First-principles data

Within DFT-PBEsol, neutral antisite Mn on the Ir sublattice in Pt2IrMn in P4/mmm, No. 123 (32 atoms per supercell) is found to have a density of states within about 0.4 eV of the Fermi level of 0.883 states/eV per atom, a spin polarisation near the Fermi level of 1.02 % and a largest spin moment on one atom of 3.536 μB. Within PBEsol+D3(BJ)-ATM, neutral antisite Sn on the U sublattice in SnRhU in P-62m, No. 189 (27 atoms per supercell) is found to have a density of states within about 0.4 eV of the Fermi level of 1.804 states/eV per atom, a spin polarisation near the Fermi level of 73.81 %, a net spin moment of the cell of 15.66 μB and a largest spin moment on one atom of 1.829 μB. Ga2Rh2Ge in P-3m1, No. 164 was studied in DFT (r2SCAN), where its density of states within about 0.2 eV of the Fermi level equals 0.462 states/eV per atom. A thin film exposing the (001) face of Ru6V5Mg (film thickness ~13 Å, {110}-oriented with respect to the parent cubic axes, Os in place of the outermost Ru) was studied in rev-vdW-DF2, where its density of states within about 0.2 eV of the Fermi level equals 0.857 states/eV per atom.